First-principles data

Task: estimate the PBEsol result for ScInAl2N4 in Pm (on the lattice of ScGaAl2N4).
Answer: computed lowest direct bandgap 2.671 eV

Task: estimate the PBE+D3(BJ) result for VMoSe₂Te₂ in P3m1 (on the lattice of TaMoSe2Te2).
Answer: maximum spin magnetic moment on a single atom 0.857 Bohr magnetons

Task: estimate the r2SCAN+rVV10 result for Li₂TaNbO₆ in P4/mmm (remark: doubtful).
Answer: hole effective mass (harmonic mean over directions) 1.661 m0

Q: What does PBEsol give for a two-dimensional structure of lead(II) oxide (PbO) (remark: doubtful: it includes the strain energy of another functional's geometry)?
A: The formation energy is -1.05 eV/atom.

Task: estimate the CHGNet 0.3.0 (machine-learned potential) result for Li₂TiTeO₆ in Pmm2.
Answer: mean atomic volume 12.0 Å³ per atom

Task: estimate the r2SCAN result for a sheet of VSe2 (remark: doubtful).
Answer: magnetic moment per atom 0.36 μ_B/atom

Q: What does WC give for Fe₂Ni in Fd3̄m?
A: The magnetic moment per atom is 1.62 μ_B/atom.

Q: What does GW (G0W0@PBEsol) give for KZnP in P63/mmc (+2% biaxial strain in the (0001) plane)?
A: The computed Eg is 1.36 eV.

Task: estimate the PET-OMat-S (machine-learned potential) result for ordered Sn₀.₂₅Si₀.₂₅Ge₀.₅ in P3m1 (+1.6% biaxial strain in the (0001) plane, other dimensions held).
Answer: energy difference ΔE with respect to the unstrained lattice 5.167 meV/atom and average in-plane stress (σxx + σyy)/2 (tensile > 0) 1.968 GPa

Q: What does LDA give for Sc₂GeSb₂Se₇ in P3̄m1 (remark: doubtful)?
A: The hole effective mass (harmonic mean over directions) is 0.746 m0.

Task: estimate the HSE06@PBE result for HfMoO₅ in C2 (at 8 GPa).
Answer: computed Eg 3.82 eV

Q: What does SevenNet-l3i5 (machine-learned potential) give for Sb₃AlAs₄ in Pmm2?
A: The polycrystalline shear modulus in the Voigt-Reuss-Hill approximation is 18.50 GPa, the VRH Young's modulus is 46.99 GPa, the VRH Poisson's ratio is 0.270, the longitudinal acoustic velocity (polycrystalline average) is 3.213 km s⁻¹, the transverse acoustic velocity vT in polycrystalline form is 1.804 km s⁻¹ and the Debye temperature from elastic constants is 203.7 K.

Q: What does LDA (VWN) give for MoP in P-6m2 (-2.4% uniaxial strain along [0001])?
A: The average DOS within approximately ±0.2 eV of the Fermi level is 0.409 states/eV per atom and the average band velocity magnitude at EF is 6.021 10⁵ m/s.

Q: What does PET-OMat-S (machine-learned potential) give for CdNiSe₂ in R3m (+1.6% biaxial strain in the (0001) plane)?
A: The energy difference ΔE with respect to the unstrained lattice is 3.129 meV/atom and the average in-plane stress (σxx + σyy)/2 (tensile > 0) is 1.307 GPa.

Task: estimate the PBEsol result for Ag₂InSn in P3m1 (-0.8% biaxial strain in the (0001) plane).
Answer: strain along the (0001) plane normal 0.605 %

Task: estimate the PBE result for GeSi₁₃ in R3m (-2% uniaxial strain along [1-100]).
Answer: mean transverse normal strain 0.414 %